Calculated properties

[PBEsol on r²SCAN geometries] Os (P6₃/mmc), In solute (remark: the same calculation in r2SCAN missed its lab check on differences between solutes): activation energy for vacancy-mediated diffusion at equilibrium, referenced to the most stable site = 6.06 eV